compound, space group, functional, result, experiment
Li4CoF6, Cmcm, r²SCAN+U shifted to the HSE06 gap, "RI at 589 nm (along a) 1.48; n (E ∥ b, λ = 589 nm) 1.46; RI at 589 nm (along c) 1.46", -
Mg4V2O9, P-3c1, r²SCAN shifted to the HSE06 gap, refractive index perpendicular to the c axis at 589 nm 2.31; RI at 589 nm (along c) 2.22, -
Tl3Pu2TiTe6, C2/m, r²SCAN+rVV10 shifted to the HSE06 gap, "refractive index at 589 nm for light polarized at 13° to a 3.01; n (E ∥ b, λ = 589 nm) 3.33; refractive index (589 nm, 31° from c) 3.60", -
Rb6InP3, P1, r²SCAN+rVV10 shifted to the HSE06 gap, refractive index at 589 nm nearly normal to the ab plane 2.62; refractive index nearly perpendicular to (100) at a wavelength of 589 nm 3.17; n(589 nm) at 6° from the b axis 3.30, -
LiTiO(PO4), P-1, r²SCAN shifted to the HSE06 gap, "refractive index at 589 nm for light polarized at 35° to a 1.83; refractive index (589 nm, 26° from c) 1.84; n(589 nm) at 4° from the b axis 2.04", -
Li2ZnPdF8, Cmmm, r²SCAN shifted to the HSE06 gap, "RI at 589 nm (along a) 1.72; n (E ∥ b, λ = 589 nm) 1.66; RI at 589 nm (along c) 1.74", -
UBrF2, Cmcm, r²SCAN+U shifted to the HSE06 gap, "RI at 589 nm (along a) 1.88; n (E ∥ b, λ = 589 nm) 2.00; RI at 589 nm (along c) 1.81", -
LaBi7Ti6O24, P1, r²SCAN shifted to the HSE06 gap, "n(589 nm) at 43° from the b axis 2.40; refractive index (589 nm, 34° from c) 2.41; refractive index at 589 nm for light polarized at 5° to a 2.46", -
CsTbSiS4, P2_12_12_1, r²SCAN+rVV10 shifted to the HSE06 gap, "RI at 589 nm (along a) 2.25; n (E ∥ b, λ = 589 nm) 2.21; RI at 589 nm (along c) 2.18", -
jarosite (KFe3(SO4)2(OH)6), -, r²SCAN+U shifted to the HSE06 gap, refractive index perpendicular to the c axis at 589 nm 1.82; RI at 589 nm (along c) 1.75, "refractive index = 1.82 (jarosite, at 589 nm, in the basal plane), refractive index = 1.715 (jarosite, at 589 nm, along c)"
Ba4Te3S, Pmmm, r²SCAN+rVV10 shifted to the HSE06 gap, "RI at 589 nm (along a) 2.49; n (E ∥ b, λ = 589 nm) 2.48; RI at 589 nm (along c) 2.49", -
Cu2CdTe3O8Cl2, P2/c, r²SCAN+rVV10 shifted to the HSE06 gap, "n (E ∥ b, λ = 589 nm) 1.96; refractive index (589 nm, 12° from c) 2.02; refractive index at 589 nm for light polarized at 23° to a 2.10", -
PbHfF6, Cmme, r²SCAN shifted to the HSE06 gap, "RI at 589 nm (along a) 1.69; n (E ∥ b, λ = 589 nm) 1.70; RI at 589 nm (along c) 1.69", -
CsGaNpBr6, P312, r²SCAN+rVV10 shifted to the HSE06 gap, refractive index perpendicular to the c axis at 589 nm 2.87; RI at 589 nm (along c) 1.88, -
Ba(BF4)F, Pmn2_1, r²SCAN shifted to the HSE06 gap, "RI at 589 nm (along a) 1.47; n (E ∥ b, λ = 589 nm) 1.46; RI at 589 nm (along c) 1.47", -
CsAs2S4, P-1, r²SCAN+rVV10 shifted to the HSE06 gap, "n(589 nm) at 26° from the b axis 2.37; refractive index nearly perpendicular to (100) at a wavelength of 589 nm 3.06; refractive index (589 nm, 26° from c) 3.25", -
C12H28N6NiO6, P-1, r²SCAN+rVV10 shifted to the HSE06 gap, "n(589 nm) at 47° from the b axis 1.61; refractive index at 589 nm for light polarized at 48° to a 1.65; refractive index (589 nm, 35° from c) 1.70", -
FrCuH4, C2/m, r²SCAN shifted to the HSE06 gap, "n (E ∥ b, λ = 589 nm) 1.82; refractive index at 589 nm for light polarized at 3° to a 1.82; refractive index at 589 nm nearly normal to the ab plane 1.86", -
SrSbF7, P-1, r²SCAN shifted to the HSE06 gap, "refractive index (589 nm, 37° from c) 1.44; refractive index at 589 nm for light polarized at 27° to a 1.45; n(589 nm) at 55° from the b axis 1.46", -
AgUI6, P-31m, r²SCAN+rVV10 shifted to the HSE06 gap, refractive index perpendicular to the c axis at 589 nm 2.62; RI at 589 nm (along c) 2.29, -
AgAlSe2, R-3m, r²SCAN shifted to the HSE06 gap, refractive index perpendicular to the c axis at 589 nm 2.80; RI at 589 nm (along c) 3.06, "AgAlSe2 (chalcopyrite, I-42d): refractive index = 2.47"
KInCl3, P-3, r²SCAN+rVV10 shifted to the HSE06 gap, refractive index perpendicular to the c axis at 589 nm 1.80; RI at 589 nm (along c) 1.90, -
PuO2(OH)2, C2/m, r²SCAN+rVV10 shifted to the HSE06 gap, "refractive index at 589 nm for light polarized at 3° to a 1.93; n (E ∥ b, λ = 589 nm) 1.94; refractive index at 589 nm nearly normal to the ab plane 2.21", -
Sr6Sb2AsP, P21/c, r²SCAN+rVV10 shifted to the HSE06 gap, "refractive index at 589 nm for light polarized at 9° to a 3.48; refractive index at 589 nm nearly normal to the ab plane 3.57; n (E ∥ b, λ = 589 nm) 3.71", -